Calculated properties

Within SOGGA, ZrPt2Zn (Fm-3m) is found to have a density of states N(E) averaged over approximately EF ± 0.2 eV of 0.499 states/eV per atom, a ⟨vF⟩ of 6.627 10⁵ m/s, a direction-averaged Drude plasma frequency of 5.912 eV and a ρ × λ (directional average) of 9.517 10⁻¹⁶ Ω m².

Within HSE06, Ni2Sc3Zn (P4/mmm) (ε_biax = +2.4% in the (100) plane, all other strains zero) is found to have a density of states N(E) averaged over approximately EF ± 0.2 eV of 0.538 states/eV per atom, a ΔE vs. the undeformed cell of 11.69 meV per atom and an average in-plane stress (tensile positive) of 4.332 GPa.

Within r2SCAN, Cu5PZr (P4/mmm) (in the ZrIr5P lattice) is found to have a density of states N(E) averaged over approximately EF ± 0.2 eV of 0.669 states/eV per atom.

Ga2SbS4 (I4/m) was studied in SCAN, where its density of states N(E) averaged over approximately EF ± 0.2 eV equals 0.652 states/eV per atom.